DFT results

reaction MoH2(Cp)* → MoH2* + (Cp)* on Mo(321)
functional: rev-vdW-DF2
remark: the barrier may be far too high, as the path may not begin at the reactant's lowest pose; DFT didn't follow the whole path
Mo-C distance in the transition state (breaking bond): 3.24 Å
magnitude of the transition state's imaginary frequency (rigid slab): 115 cm-1
net Bader charge on the adsorbate in the transition state: -1.40 e
zero-point correction to the forward barrier: -0.01 eV